formula, case, functional, remark, result
bare AlN(10-10), "F atom (bonded to C; F-C 1.33 Å) of intact adsorbed octafluorocyclobutane, coverage 1.08 per nm²", PBEsol ΔSCF on r²SCAN+rVV10 geometries, "not checked against measurements; less sure, as electrons probably drifted into a level that the hole pulls down", core-level F 1s binding-energy shift (relative to F bonded to C in gaseous C4F8) -0.58 eV
α-cristobalite SiO2(101) with 4.9 Si-CH3 per nm², "F atom (in C4F6; bonded to C; F-C 1.31 Å; one of 3 alike) of reacted hexafluorobutadiene (turned into C5H3F6 (with CH3 from the slab, on Si)), coverage 0.61 per nm²", PBEsol ΔSCF on r²SCAN+rVV10 geometries, not checked against measurements; other products may be lower, "core-level F 1s binding-energy shift (relative to F bonded to C in gaseous C4F6, a mean over 6 such atoms) -1.10 eV"
bare monoclinic ZrO2(-111), "F atom (bonded to Zr of the surface) of reacted ClF3 (split into ClF (on O and Zr) and 2 × F (on Zr)), coverage 0.75 per nm²", r²SCAN ΔSCF on r²SCAN+rVV10 geometries, not checked against measurements; other products may be lower, "core-level F 1s binding-energy shift (relative to F bonded to Cl in gaseous ClF3, a mean over 3 such atoms) -4.48 eV; initial-state part of the F 1s shift (relative to F bonded to Cl in gaseous ClF3, a mean over 3 such atoms) -3.13 eV; final-state (screening) part of the F 1s shift (relative to F bonded to Cl in gaseous ClF3, a mean over 3 such atoms) -1.35 eV"
clean (10-10) surface of GaN, "F atom (bonded to W; F-W 1.95 Å; one of 2 alike) of intact adsorbed WF6, surface coverage 1.01 nm⁻²", HSE06 ΔSCF on r²SCAN+rVV10 geometries, "not checked against measurements; partly dissociated, with a bond stretched by over 18%; less sure, as electrons probably drifted into a level that the hole pulls down", core-level F 1s binding-energy shift (relative to F bonded to W in gaseous WF6) -3.69 eV
monoclinic hafnium oxide, "pair made of a F-for-O substitution and a S-for-O substitution, charge -1, on the O site with 3 Hf at 2.04 to 2.14 Å, atom: F with 3 Hf at 2.12 to 2.36 Å, 5 O at 2.47 to 2.68 Å and 1 S at 2.65 Å, part of the defect", PBEsol ΔSCF on r²SCAN geometries, "such values missed their lab check, which had only other elements", core-level F 1s binding-energy shift (relative to F on O's site at charge +1) -1.21 eV
"TiN(111), with a full layer of O in the places of the next N, and H on one O in three", "F atom (in HF, which has no bond to the surface; bonded to H; donating an H bond to O) of reacted ClF3 (split into Cl (on Ti), 2 × F (on Ti) and HF (with H from the slab, with no bond to the surface)), coverage 1.08 per nm²", r²SCAN ΔSCF on r²SCAN+rVV10 geometries, not checked against measurements; an idealized termination; other products may be lower, "core-level F 1s binding-energy shift (relative to F bonded to Cl in gaseous ClF3, a mean over 3 such atoms, after adding the adsorbate-free surface's work function) -4.13 eV; initial-state part of the F 1s shift (relative to F bonded to Cl in gaseous ClF3, a mean over 3 such atoms, after adding the adsorbate-free surface's work function) -4.11 eV; final-state (screening) part of the F 1s shift (relative to F bonded to Cl in gaseous ClF3, a mean over 3 such atoms, after adding the adsorbate-free surface's work function) -0.02 eV"
clean Cu(111) surface, "F atom (in F5Mo; bonded to Mo, and to Cu of the surface; F-Mo 1.94 Å, F-surface Cu 2.14 Å; one of 2 alike) of the adsorbed product of the step MoF6 → MoF5* + F*, surface coverage 1.14 nm⁻²", RPBE ΔSCF on r²SCAN+rVV10 geometries, not checked against measurements; may be in another magnetic state; the product may have lower forms, "core-level F 1s binding-energy shift (relative to F bonded to Mo in gaseous MoF6, after adding the adsorbate-free surface's work function) -4.73 eV"
bare hexagonal La2O3(0001) surface, "F atom (bonded to Mo, and to La of the surface) of intact adsorbed MoF6, surface coverage 0.83 nm⁻²", HSE06 ΔSCF on r²SCAN+rVV10 geometries, "not checked against measurements; partly dissociated, with a bond stretched by over 18%; at best metastable, as a reacted form is lower; a bond of the surface opens; a little less sure, as it converged slowly", core-level F 1s binding-energy shift (relative to F bonded to Mo in gaseous MoF6) -3.93 eV
hydroxylated wz-ZnO(0001) (5.6 μ-OH nm⁻²), "F atom (bonded to Zn of the surface; accepting an H bond from O) of reacted NF3 (split into NO (with O from the slab, on O) and 3 × F (on Zn)), surface coverage 0.92 nm⁻²", HSE06 ΔSCF on r²SCAN+rVV10 geometries, not checked against measurements; the slab has an unscreened polarization field; other products may be lower, core-level F 1s binding-energy shift (relative to F bonded to N in gaseous NF3) -8.06 eV
β-Si3N4 (0001) surface without adsorbates, "F atom (bonded to C, and to Si of the surface) of intact adsorbed hexafluorobutadiene, surface coverage 0.67 nm⁻²", r²SCAN ΔSCF on r²SCAN+rVV10 geometries, "not checked against measurements; the surface is metastable, as it has a lower form; at best metastable, as a reacted form is lower; less sure, as electrons probably drifted into a level that the hole pulls down", "core-level F 1s binding-energy shift (relative to F bonded to C in gaseous C4F6, 1.35 Å from its heavy neighbour) 1.61 eV; final-state (screening) part of the F 1s shift (relative to F bonded to C in gaseous C4F6, 1.35 Å from its heavy neighbour) -2.01 eV"
clean (100) surface of MgO, "F atom (bonded to C; F-C 1.37 Å) of intact adsorbed hexafluorobutadiene, surface coverage 0.71 nm⁻²", PBEsol ΔSCF on r²SCAN+rVV10 geometries, "not checked against measurements; at best metastable, as a reacted form is lower", "core-level F 1s binding-energy shift (relative to F bonded to C in gaseous C4F6, 1.35 Å from its heavy neighbour) -2.78 eV"
"Ru(0001), with a quarter layer of O in hcp hollows (2×2)", "F atom (bonded to Si; one of 2 alike) of intact adsorbed SiF2, coverage 0.99 per nm²", r²SCAN ΔSCF on r²SCAN+rVV10 geometries, not checked against measurements; a bond of the surface opens, "core-level F 1s binding-energy shift (relative to F bonded to Si in gaseous SiF2, after adding the adsorbate-free surface's work function) -2.86 eV; initial-state part of the F 1s shift (relative to F bonded to Si in gaseous SiF2, after adding the adsorbate-free surface's work function) -0.57 eV; final-state (screening) part of the F 1s shift (relative to F bonded to Si in gaseous SiF2, after adding the adsorbate-free surface's work function) -2.29 eV"